| formula | symmetry | system | functional | remark | result |
|---|---|---|---|---|---|
| α-quartz SiO₂ | P3₂21, trigonal | oxygen-site tellurium, minimum-energy configuration at every charge state | DFT (r2SCAN) | the supercell may bias an open shell's anisotropy; not checked against measurements | slope of the formation energy with tensile biaxial strain in the (001) plane (charge +1, Fermi level at the valence band top) -157 meV/%; slope of the formation energy with tensile strain under uniaxial stress along [100] (charge +1, Fermi level at the valence band top, minimum over orientations) -119 meV/%; slope of the formation energy with tensile strain under uniaxial stress along [100] (charge +1, Fermi level at the valence band top, maximum over orientations) -33 meV/% |
| amorphous form of InGaZnO₄ | - | In atom (bonded to 5 O; 2.51 Å from the defect) at interstitial H (charge -1; as a hydroxyl; nearest metals In at 2.5 Å, Ga at 2.6 Å, Ga at 2.7 Å, In at 2.8 Å and Ga at 2.9 Å) | DFT (r2SCAN) | not checked against measurements; a learned potential made the glass; metals trap two of the electrons, and in HSE06 such forms are almost never as stable as charge +1; without the cell's charged background, about 0.2 eV higher per unit of positive charge; with the core hole its sign may differ | initial-state In 1s binding-energy shift (relative to its element's mean in the defect-free film) 0.81 eV; initial-state In 1s binding-energy shift (relative to the same atom without the defect) 0.39 eV |